First-principles data

harmonic transition-state theory on r²SCAN+rVV10//rev-vdW-DF2 run on the reaction SiH2CH3* → CH3* + SiH2* on Si-terminated tetragonal MoSi2(112) (remark: the same calculation in rev-vdW-DF2 missed its lab check on barriers; only an estimate, as no saddle converged) finished: log10 of the forward rate constant in s⁻¹ at 200 °C = 2.9, log10 of the forward rate constant in s⁻¹ at 300 °C = 4.5, log10 of the forward rate constant in s⁻¹ at 400 °C = 5.7, common logarithm of the rate constant of the back reaction in s⁻¹ per site, at 300 °C and unit coverages = 0.8